Formula & System & Theory & Remark & Bond cleavage energy at 0 K [eV] \\
\hline
dissociation of MgBr(NH$_2$) into Mg(NH$_2$) and Br in the gas phase & - & PBE0-D3(BJ)//ωB97X-D3(BJ) & not checked against measurements & 4.14 \\
gas-phase dissociation HfF4(NCMe) → HfF3(NCMe) + F & NCMe: acetonitrile & ωB97M-V//ωB97X-D3(BJ) & not checked against measurements & 6.59 \\
dissociation of OsO$_2$F$_2$ into OsOF$_2$ and O in the gas phase & - & PBE0-D3(BJ)//ωB97X-D3(BJ) & not checked against measurements & 4.64 \\
dissociation of InFCl into InF and Cl in the gas phase & - & CCSD(T)//ωB97X-D3(BJ) & not checked against measurements & 1.63 \\
gas-phase dissociation SiF(OEt) → Si(OEt) + F & - & B2GP-PLYP-D3(BJ)//ωB97X-D3(BJ) & not checked against measurements & 6.45 \\
dissociation of AlClBr into AlCl and Br in the gas phase & - & CCSD(T)//ωB97X-D3(BJ) & not checked against measurements & 2.27 \\
In–SiH$_3$O bond cleavage in gas-phase In(OSiH$_3$) & - & B2GP-PLYP-D3(BJ)//ωB97X-D3(BJ) & not checked against measurements & 4.54 \\
gas-phase dissociation SnCl4(NCMe) → SnCl4 + MeCN & NCMe: acetonitrile & B2GP-PLYP-D3(BJ)//ωB97X-D3(BJ) & not checked against measurements & 0.32 \\